Computed values

rhombohedral Sc₄RhNi₂Ga [R3̄m, #166] by MACE-MPA-0 (machine-learned potential) -> min. optical phonon freq. at Γ (imag. as negative) 80.97 cm-1
orthorhombic CsKMoOF₅ [Imm2, #44] by HSE06 -> theoretical bandgap 3.39 eV
trigonal Cd₃Be₅S₄Se₄ [P3m1, #156], P = 4 GPa by HSE06 -> theoretical bandgap 1.61 eV
trigonal CsScMnI₆ [P312, #149] by HSE06 -> largest atomic spin magnetic moment 4.516 Bohr magnetons
rhombohedral BiOF (bismuthyl fluoride) [R3̄m, #166] by PBEsol -> modulus of rigidity (Hill average) 36.57 GPa, Hill Young's modulus EH 95.46 GPa, C11 152.9 GPa, C12 67.74 GPa, C13 54.05 GPa
monoclinic Y₂NiZn [P2₁/m, #11], uniaxial [001] strain of +0.8% by MACE-MPA-0 (machine-learned potential) -> strain energy per atom 0.119 meV per atom, tension-positive uniaxial stress 0.244 GPa
rhombohedral Lu₃HfZn₂Al₆ [R3m, #160] by PBEsol -> DOS within ~0.4 eV of EF 0.581 states/eV per atom
monoclinic Y₂SnTe₄ [Cm, #8], P = 2 GPa by r2SCAN -> theoretical bandgap 0.69 eV